Simulation summary

r²SCAN on HSE06 geometries gives a B atom occupying a Mg lattice site next to a B atom occupying a Mg lattice site in magnesia (MgO) (charge +1, spin 1/2, about C2 symmetry, nucleus: Mg with 6 O at 2.00 to 2.15 Å and 1 B at 2.43 Å, 2.43 Å from the atom with the most spin, mean of 2 alike) (remark: this charge is never the stable one; the isotropic part lacks core polarization) a ²⁵Mg isotropic hyperfine coupling constant of -1.08 MHz and an axial component b of the ²⁵Mg hyperfine tensor (A∥ = A_iso + 2b) of -0.15 MHz.